Calculated properties

1. TaVNb2O10 in Pm, no. 6: hybrid DFT (HSE06) (remark: doubtful: it includes the strain energy of another functional's geometry) ΔH_mix relative to TaNbO5 (Pmc21) and VNbO5 (Pmc21) 4.719 meV atom⁻¹